Simulation summary

the aqueous cleavage of the Si-N bond of SiF3-N(SiH3)2 (a cluster model of silicon nitride) by HF, 2 further explicit waters, etchant at 1 mol/L, associative path by ωB97M-V/SMD//B3LYP-D4 (remark: this method missed its lab check) -> Eel(INT3, adduct) − Eel(separated reactants) -100.3 kJ mol⁻¹, electronic energy of the product complex relative to the isolated reactants -95.1 kJ mol⁻¹
reaction in which HF2⁻, accompanied by NH4⁺, splits the Si–N bond of the silicon nitride model fragment Si(NH2)2F-NHSiH3 in an aqueous medium, microsolvated by 3 additional H2O, c(preassociated etchant) = 1 mol/L, associative path by ωB97M-V/SMD//B3LYP-D4 (remark: this method missed its lab check) -> Eel(INT3, adduct) − Eel(separated reactants) -124.8 kJ mol⁻¹, ΔE_elec(separated reactants → TS4, H transfer) -121.0 kJ mol⁻¹, ΔE(INT4, adduct) vs. separated reactants -153.2 kJ mol⁻¹, ΔE_elec(TS5), H transfer, referenced to separated reactants -107.1 kJ mol⁻¹, electronic energy ΔE of intermediate 5 (adduct) with respect to the free reactants -143.9 kJ mol⁻¹, ΔEel of the sixth saddle point vs. separated reactants, Si-N breaks -103.3 kJ mol⁻¹
rupture of the Si-B bond between SiF3 and BH3 in the monoanionic boron-doped silicon cluster by the OH⁻ anion in water, extra explicit waters: 3, etchant: 1 M, mechanism: associative by ωB97M-V/SMD//B3LYP-D4 (remark: this method missed its lab check; continuum solvation is poor at so high a charge) -> Eel(INT3, adduct) − Eel(separated reactants) -62.0 kJ mol⁻¹, Eel(TS4, Si–B cleavage) − Eel(separated reactants) -58.9 kJ mol⁻¹, electronic energy of the product complex relative to the isolated reactants -179.8 kJ mol⁻¹
the aqueous cleavage of the Si-N bond of Si(NH2)2(OH)-NHSiH3 (a cluster model of silicon nitride) by acid hydrolysis with H3O⁺, 1 further explicit water, etchant at 1 mol/L, associative path by ωB97M-V/SMD//B3LYP-D4 (remark: this method missed its lab check; with so few waters the separated reactants lie too high, so the etchant seems too reactive) -> Eel(INT3, adduct) − Eel(separated reactants) -148.1 kJ mol⁻¹, Eel(TS4, Si–N cleavage) − Eel(separated reactants) -114.7 kJ mol⁻¹, electronic energy of the product complex relative to the isolated reactants -208.6 kJ mol⁻¹